First-principles data

Calculations on a parallel bilayer of InSe with its upper layer shifted 5/12 of the cell's long diagonal from AbbA AbbA stacking (at -1% biaxial strain, sites lettered from the bottom, anions in capitals, AbbA BccB is at 1/3) with r2SCAN+rVV10 (remark: not checked against measurements) yield an E$_{rel}$ (reference: AbbA BccB stacking) of 9.95 meV per unit cell, an interlayer spacing d (between the facing atomic planes) of 3.218 Å and an electrostatic potential jump from the vacuum below to the vacuum above of -2.3 mV.